We ran PBE on a neutral vacancy on the O sublattice (V_{O}) (site 2 of 3) in NaTiSi2O6 pyroxene (C2/c) (cell size N_atoms = 40) and found that its largest host-atom relaxation distance is 0.220 Å.